cyanospinel potassium tetracyanomercurate
functional: DFT (LDA)
calculated bandgap: 5.72 eV